Computed values

O vacancy with added F near the interface of SiO$_{2}$ on the polar faces of 4H-SiC, 2.6 Å inside the amorphous SiO$_{2}$ layer from interface 1, which it forms with the Si face ((0001)) of 4H-SiC by HSE06 (remark: one site in one model; the passivant doesn't stay bonded at the defect; a nearby site is lower; a lower state of another sort isn't counted; this method missed its lab check) → ε(+1/0) − E$_{VBM}$, 4H-SiC 1.72 eV, ε(0/-1) − E$_{VBM}$, 4H-SiC 2.52 eV